Simulation summary

We ran r²SCAN on a regular Si-Si bond with added H near the interface of SiO2 on Si0.75Ge0.25(001) strained to Si (1.6 Å into the Si0.75Ge0.25 from interface 1) (remark: one site in one model; its depth differs with its charge; not checked against measurements) and found that its energy gained by moving H from an interstitial site 8.3 Å into Si0.75Ge0.25 to the bound site, E_F at the conduction-band edge of Si0.75Ge0.25 is 0.21 eV. We ran rev-vdW-DF2 on the band of the C-C stretch of CH bonded to two C and Ru (mixed with the bend of CH bonded to two C and Ru; the 2nd highest in wavenumber of 4 such; 5 modes per cell) at the reacting site after the step Ru(EtCp)2 → C14H17Ru* + H* (Ru(EtCp)2 dissociates at a C-H bond of an ethyl's CH3) on Ir(111), with a quarter layer of O in fcc hollows (2×2) (1.0 nm² cell) (remark: the product may have lower forms) and found that its mean length of the bonds involved in the stretch is 1.436 Å. We ran rev-vdW-DF2 on the HCO adsorbate on Ru(10-15) precovered with acetylacetonate (acac) at an areal density of 1.8 nm⁻² (1.69 nm² cell, acac: acetylacetonate) (remark: this method missed its lab check on clean surfaces) and found that its formation energy (gas-phase references: CH4, H2O, H2) is 0.55 eV. When the band of the bend of OH bonded to Al and In (the higher in wavenumber of 2 such; one mode per cell) at the reacting site after the step O-AlCl2* + H2O → O-AlCl(OH)* + HCl (earlier: AlCl3 monomer binds at O-H and loses Cl as HCl) on amorphous InGaZnO4 with 6.9 OH/nm² (simulation cell of 1.2 nm²) is calculated with GGA-PBEsol (remark: not checked against measurements; one small patch, and a learned potential made the glass; the product may have lower forms), the IR intensity per cell with the field normal to the surface is 5.1 km/mol. When an atomic C adsorbate on the Si termination of Mo3Si(110) after preadsorption of CO to a surface density of 3.0 per nm² (A = 1.35 nm²) is calculated with RPBE//rev-vdW-DF2 (remark: the same calculation in rev-vdW-DF2 missed its lab check on clean surfaces), the formation energy ΔE_f with respect to gaseous CH4 and H2 is 2.64 eV and the ΔΔE_ads vs. clean surface (positive = weaker binding) is -0.11 eV. We ran r²SCAN on HSE06 geometries on the Zr_{Hf}–V_{O} center in polar orthorhombic hafnium dioxide in #29 (charge -1, spin 1/2, on the O site with 4 Hf at a mean 2.18 Å, about C1 symmetry, nucleus: Zr with 6 O at 2.10 to 2.42 Å, part of the defect and with the most spin) (remark: the electron may be partly the host's own) and found that its net spin within the atom's Voronoi cell is 0.360 electrons. We ran DD-r²SCAN on the N_{C}–V_{C} center in 4H-carborundum in #186 (hexagonal and quasi-cubic C sites, net spin 0 μB at charge +1 and 1 μB at charge 0, metastable configuration at charge 0) (remark: a lower electronic state was found; such barriers missed their lab check, and real ones can be far lower) and found that its Marcus barrier for conduction-band electron capture by the +1 charge state is 0.11 eV, its hole capture barrier E_b (classical, CCD, initial charge state q = 0) is 1.78 eV and its non-radiative hole-capture barrier by Marcus theory, starting from charge state 0 is 0.97 eV. When intact adsorbed TaCl5 on bare MgO(100) surface (0.71 nm⁻² coverage) is calculated with r²SCAN on r²SCAN+rVV10 geometries (remark: a bond of the surface opens), the vacuum-level shift upon adsorption (vs. the adsorbate-free surface) is 1.27 eV. When WO2* → WO* + O* on Si-terminated tetragonal WSi2(112) with 16.9 preadsorbed Si atoms/nm² (A = 1.24 nm²) is calculated with r²SCAN+rVV10//rev-vdW-DF2 (remark: the same calculation in rev-vdW-DF2 missed its lab check on clean surfaces' barriers; the surface itself rearranges; an adsorbed state may be short-lived; the layer has a lower arrangement that the search missed), the intrinsic activation energy of the surface step, from the adsorbed reactant is 0.04 eV. When an O atom (neighbours Ga at 1.84 Å (which has 4 O), Zn at 1.87 Å (4 O), Zn at 1.99 Å (4 O); 2.63 Å from the defect) at an O vacancy (charge +2; the missing O was bonded to 1 Ga and 2 Zn; nearest metals Zn at 2.1 Å, Ga at 2.5 Å, Zn at 2.5 Å, Ga at 2.6 Å and Ga at 3.7 Å) in amorphous Ga-Zn-O with Ga:Zn = 1:2 (broadening of 1 eV, energy axis shifted so the ZnO peak matches experiment) is calculated with r²SCAN with half a core hole (remark: not checked against measurements; a learned potential made the glass), the peak absorption cross section at the oxygen K edge (1st peak out of 3) is 1.12 Mb, the X-ray absorption cross-section σ at the 2nd of 3 O K-edge peaks is 0.56 Mb and the O K-edge absorption cross section at the 3rd of 3 peaks is 0.49 Mb. We ran HSE06 on V_O near the SiO2/Si(001) interface (0.0 Å into the Si from interface 1, total charge 0, reaction: Si-Si + NH3 → Si-NH2 + H-Si) (remark: one path at one site in one model; the bonds that change differ from those named; may include a change elsewhere in the stack; more than one step, with one saddle converged; not checked against measurements) and found that its forward activation energy is 1.98 eV and its reverse activation energy is 1.40 eV. We ran RPBE//rev-vdW-DF2 on the splitting of surface-bound SiHCl3 into surface-bound SiHCl2 and one chlorine adatom on the Si termination of C54-TiSi2(111) precovered with N(CH3)2 at an areal density of 3.7 nm⁻² (A = 1.36 nm²) (remark: the barrier may be too high, as the path starts above the reactants' lowest state; the surface itself rearranges; only an estimate, as no saddle converged; it binds differently on the clean surface) and found that its transition-state energy relative to that on the clean surface, both referenced to the gas phase is 1.46 eV.